DFT results

[r²SCAN+rVV10//rev-vdW-DF2] the reaction Al(N(CH3)2)3Cl* → Al(N(CH3)2)3* + Cl* on Al/Cu-terminated θ-CuAl2(101) (remark: the same calculation in rev-vdW-DF2 missed its lab check; the surface itself rearranges): activation barrier from the adsorbed reactant = 0.82 eV
[r²SCAN+rVV10] bare Co(0001) slab, surface Co atom (bonded to 9 Co, and to N of the adsorbate; 0.2 Å above the adsorbate-free surface's top heavy atom; one of 2 alike) beside intact adsorbed N2O, adsorbed at a surface density of 1.19 × 10¹⁴ per cm² (remark: at best metastable, as a reacted form is lower): shortest bond length Co-Co = 2.46 Å, longest bond length Co-Co = 2.54 Å, bond length Co-N (to the adsorbate) = 1.92 Å
[r²SCAN+rVV10] zinc-blende-type ZnO alloyed with Na and In at cation fractions of 25% and 25%, respectively, stress-free, Zn24Na12In12O48 SQS supercell, one configuration: mean Bader charge of Zn = 1.26 e, mean Bader charge of In = 1.80 e, mean Bader charge of Na = 0.85 e, mean Bader charge of O = -1.29 e
[r²SCAN with half a core hole] amorphous ternary oxide containing gallium and zinc in a mole ratio of 2 to 1, O atom (neighbours Ga at 1.82 Å (which has 4 O), Zn at 1.93 Å (4 O), Zn at 1.94 Å (4 O)), defect-free, melt-quenched sample 2, broadened by 1 eV, energy scale aligned to the experimental peak of ZnO (remark: such values missed their lab check; a learned potential made the glass): onset of the O K-edge absorption (where the cross-section reaches 0.25 Mb) = 532.39 eV, centroid of the O K-edge absorption (over 528 to 548 eV) = 538.77 eV, peak energy of the O K-edge absorption (1st of 2 peaks) = 536.4 eV, peak energy of the O K-edge absorption (2nd of 2 peaks) = 541.9 eV
[ωB97M-V//r²SCAN+rVV10] pristine (001) facet of anatase TiO2, etch step COF2(g) → COF (on 1 O and 1 Ti) + F (on 1 Ti) (COF2 breaking its C-F bond), 1.28 nm² supercell (remark: not checked against measurements; a barrierless path may exist; a higher saddle may lie on the way; the path starts from an adduct; the saddle covers only a later part of the step; the surface is metastable, as it has a lower form): activation barrier (from the adsorbed state) = 0.55 eV, transition-state energy (relative to the separated reactants) = -1.93 eV
[HSE06 on r²SCAN geometries] Ga2O3 (amorphous), O atom (bonded to 3 Ga; 3.24 Å from the defect) at an O vacancy holding two H (charge +2; as one H on metal and a hydroxyl; the missing O was bonded to 3 Ga; nearest metals Ga at 1.8 Å, Ga at 1.8 Å, Ga at 2.3 Å, Ga at 2.9 Å and Ga at 3.3 Å) (remark: such values missed their lab check; a learned potential made the glass): quadrupole coupling C_Q of ¹⁷O = 7.46 MHz
[r²SCAN+rVV10] monolayer AgSbP2S6 with a CuInP2S6-type structure, relaxed from a polar initial structure (remark: not checked against measurements; it has no polar well): thickness between its outer atomic planes = 3.41 Å, electrostatic potential step (vacuum above minus below) = 0.000 V
[r²SCAN ΔSCF] 3C-GaP, V_P defect, charge -3, atom: P with 4 Ga at 2.32 to 2.42 Å, 3.9 Å from the defect (remark: such values missed their lab check, which had only other elements; metastable, as the same atoms form a lower defect; one k-point can split like atoms by about 0.3 eV): core-level P 2p binding-energy shift (relative to the perfect crystal) = -1.11 eV, initial-state part of the P 2p shift (relative to the perfect crystal) = -1.06 eV, final-state (screening) part of the P 2p shift (relative to the perfect crystal) = -0.05 eV